| Crystal | Space group | Theory | Result |
|---|---|---|---|
| TaAl | Cmcm, no. 63 | r2SCAN | average Bader charge of Ta 0.04 e; average Bader charge of Al -0.04 e |
| Sc2GeAs | Cmcm, no. 63 | r2SCAN | average Bader charge of Sc 1.58 e; average Bader charge of Ge -1.39 e; average Bader charge of As -1.77 e |
| LuPaO4 | P4/mmm, no. 123 | r2SCAN | average Bader charge of Lu 2.26 e; average Bader charge of Pa 2.98 e; average Bader charge of O -1.31 e |
| Pt5InSn | P4/mmm, no. 123 | r2SCAN | average Bader charge of Pt -0.45 e; average Bader charge of In 1.18 e; average Bader charge of Sn 1.07 e |
| gadolinium titanate | Fd-3m, no. 227 | r2SCAN | average Bader charge of Gd 2.18 e; average Bader charge of Ti 2.38 e; average Bader charge of O -1.30 e |
| Ba2AgZn3 | Fmmm | r2SCAN | average Bader charge of Ba 1.19 e; average Bader charge of Ag -0.83 e; average Bader charge of Zn -0.52 e |
| La3Mg2Pd3In | Amm2, no. 38 | r2SCAN | average Bader charge of La 1.35 e; average Bader charge of Mg 1.26 e; average Bader charge of Pd -2.04 e; average Bader charge of In -0.43 e |
| CoRu3As8 | P2/m, no. 10 | r2SCAN | average Bader charge of Co 0.19 e; average Bader charge of Ru 0.03 e; average Bader charge of As -0.04 e |
| HfNbGe2Sb2 | P4mm, no. 99 | r2SCAN | average Bader charge of Hf 1.49 e; average Bader charge of Nb 1.00 e; average Bader charge of Ge -0.55 e; average Bader charge of Sb -0.70 e |
| Ti6Zn2CN | Fm-3m | r2SCAN | average Bader charge of Ti 1.27 e; average Bader charge of Zn -1.57 e; average Bader charge of C -2.40 e; average Bader charge of N -2.10 e |
| Ti3PN2 | P63/mmc | r2SCAN | average Bader charge of Ti 1.68 e; average Bader charge of P -1.36 e; average Bader charge of N -1.84 e |
| FeRh2Ir5 | I4/mmm, no. 139 | r2SCAN | average Bader charge of Fe 0.90 e; average Bader charge of Rh 0.10 e; average Bader charge of Ir -0.22 e |
| carbon | P6/mmm, no. 191 | r²SCAN+rVV10 | average Bader charge of C 0.00 e |
| KGeWO5 | C2/c | r²SCAN+U | average Bader charge of K 0.86 e; average Bader charge of Ge 2.48 e; average Bader charge of W 2.96 e; average Bader charge of O -1.26 e |
| RbNaRuO3 | C2/c, no. 15 | r2SCAN | average Bader charge of Rb 0.83 e; average Bader charge of Na 0.88 e; average Bader charge of Ru 1.60 e; average Bader charge of O -1.10 e |
| Cs4Pu3O10 | P-1, no. 2 | r²SCAN+U | average Bader charge of Cs 0.84 e; average Bader charge of Pu 2.58 e; average Bader charge of O -1.11 e |
| NiRu2Ir3 | P2_1/m, no. 11 | r2SCAN | average Bader charge of Ni 0.22 e; average Bader charge of Ru 0.26 e; average Bader charge of Ir -0.24 e |
| KTl2YCl6 | P21/c | r²SCAN+rVV10 | average Bader charge of K 0.86 e; average Bader charge of Tl 0.76 e; average Bader charge of Y 2.18 e; average Bader charge of Cl -0.76 e |
| CrTa2O6 | P-1 | r²SCAN+U | average Bader charge of Cr 1.63 e; average Bader charge of Ta 3.02 e; average Bader charge of O -1.28 e |
| Cu3FeCr8Se16 | P-4m2, no. 115 | r2SCAN | average Bader charge of Cu 0.50 e; average Bader charge of Fe 1.06 e; average Bader charge of Cr 1.25 e; average Bader charge of Se -0.78 e |
| FeCoSn4 | I422, no. 97 | r2SCAN | average Bader charge of Fe -0.01 e; average Bader charge of Co -0.30 e; average Bader charge of Sn 0.08 e |
| C16H13FO2S | P-1, no. 2 | r²SCAN+rVV10 | average Bader charge of C 0.06 e; average Bader charge of H 0.07 e; average Bader charge of O -1.24 e; average Bader charge of S 1.39 e; average Bader charge of F -0.70 e |
| Ta3GaB2 | P6_3/mmc, no. 194 | r2SCAN | average Bader charge of Ta 1.38 e; average Bader charge of Ga -0.71 e; average Bader charge of B -1.71 e |
| C14H10CuO4 | P2_1/c, no. 14 | r²SCAN+rVV10 | average Bader charge of Cu 1.20 e; average Bader charge of H 0.07 e; average Bader charge of C 0.20 e; average Bader charge of O -1.17 e |